DFT results

Within r2SCAN, La4O4Se3 (Amm2, no. 38) (remark: without LO-TO splitting) is found to have a highest Γ-point phonon frequency of 471 cm^-1. Within r2SCAN+rVV10, the potassium actinium oxide KAcO2 (R-3m, no. 166) is found to have a lowest optic-mode frequency ω_opt,min of 85 cm^-1, a top of the phonon spectrum at Γ with the LO–TO correction applied of 469 cm^-1, a total width of the hyperbolic bands of 129 cm^-1 and an ω_min of the polar optical modes of 85 cm^-1. Within HSE06, AgTiO(AsO4) (Pna21) is found to have a calculated direct gap Eg^dir of 4.13 eV. Within a calculation of effective masses (r2SCAN on HSE06's structure, without spin-orbit coupling), Ba2TaSbO6 (R3) is found to have a lowest hole effective mass in any crystal direction of 0.75 m0, a hole effective mass in the heaviest direction of 1.01 m0, an energy separation between the highest and second-highest valence bands at the VBM k-point of 1.95 eV, a smallest splitting between the lowest and next conduction bands near the conduction band minimum of 0.25 eV and a minimum splitting between the top two valence bands near the VBM of 1.80 eV. Within r2SCAN, the lithium lead telluride Li2Pb2Te3 (R-3m, no. 166) is found to have an average volume per atom of 30 Å^3/atom. the calcium platinum telluride Ca2PtTe (R-3m, no. 166) (temperature: 300) was studied in PET-OMat, anharmonic (SCPH), on a structure that the potential relaxed and DFT didn't, where its static ω_min in the supercell (SCPH, ML potential, T = 300 K) equals 12 cm^-1, its static ω of the softest cell-doubling phonon (T = 300 K, SCPH, ML potential) equals 12 cm^-1, its static SCPH frequency of the lowest zone-center optical mode (when polar) at 300 K using an MLIP equals 66 cm^-1, its degree of anharmonicity σ at 300 K from SCPH with a machine-learning potential equals 0.29, its vibrational free energy F_vib at T = 300 K (SCPH, ML potential) equals -59.5 meV atom⁻¹ and its dynamical stabilization temperature (SCPH, machine-learned potential) equals 0.0 K. Within r2SCAN+rVV10, MgInBr3 (Cmcm) is found to have a total magnetic moment per atom of 0.0 μB/atom. Within PBEsol, quasi-harmonic to first order, Na3Y(BO3)2 (P212121, no. 19) is found to have a PBEsol coefficient of linear thermal expansion (CLTE) at 300 K, averaged over the three axes of 9.0 ×10⁻⁶ K⁻¹, an average Grüneisen parameter at 300 K (PBEsol) of 0.69, an αV BT (300 K, PBEsol) of 1.64 MPa/K, an axial thermal expansivity αa at T = 300 K using the PBEsol functional of 26.6 ×10⁻⁶ K⁻¹, a b-axis coefficient of thermal expansion αb at 300 K calculated with PBEsol of 27.9 ×10⁻⁶ K⁻¹ and a PBEsol thermal expansion coefficient of lattice parameter c at T = 300 K of -27.4 ×10⁻⁶ K⁻¹. Within r2SCAN, C15 lanthanum dialuminide is found to have a ρph(300 K) along the best-conducting direction (r2SCAN) of 49.84 micro-ohm cm, a ρ_max/ρ_min over crystal directions in r2SCAN of 1, an electron-phonon resistivity at 77 K in the Ziman approximation of 7.98 micro-ohm cm, a r2SCAN relative temperature coefficient of the electron-phonon resistivity, d(ln ρ)/dT, at 300 K of 0.36 % per K, a Drude momentum relaxation time at T = 300 K calculated with r²SCAN of 6.9 fs and a r2SCAN plasma frequency of 3.77 eV. the mercury iodide HgI4 (C222, no. 21) was studied in r2SCAN+rVV10, where its second-largest principal plasma energy ħω_p as a fraction of the largest equals 0.53. Within r2SCAN, the thallium barium vanadium oxide Tl4BaV2O8 (P42/mnm, no. 136) is found to have a formation energy from the elements of -2.1 eV per atom. the lithium calcium iron nitride LiCaFeN2 (C2/m, no. 12) was studied in r2SCAN, where its calculated density equals 3.17 g/cm³ and its cohesive energy equals 4.24 eV per atom.